Simulation summary

When Ba1 Fe1 Te3 [P$\bar{1}$, No. 2] is calculated with r2SCAN meta-GGA, the maximum on-site magnetic moment is 3.12 Bohr magnetons, the magnetic polarization J is 0.00 T, the absolute spin polarisation at the Fermi level is 0.00 % and the magnetic energy difference ΔE = E$_{other}$ − E$_{FM}$ (lowest-energy other order) is -122 meV per magnetic atom. When Al2O3 (R-3c) is measured, the bulk modulus is 252 GPa (sapphire, 298 K). When corundum (alumina) is calculated with r2SCAN meta-GGA, the bulk modulus K is 256 GPa. When Mg1 Sb2 Sn2 [C2, No. 5] is calculated with r²SCAN+rVV10, the crystallographic density D$_x$ is 4.88 g/cm^3, the energy above the convex hull of competing phases is 23 meV per atom and the cohesive energy of the solid is 3.02 eV/atom. We ran r²SCAN+rVV10 on In2 Te5 V2 [R$\bar{3}$m, No. 166] and found that its crystallographic density D$_x$ is 5.85 g/cm^3, its energy above the convex hull of competing phases is 33 meV per atom and its cohesive energy of the solid is 3.56 eV/atom.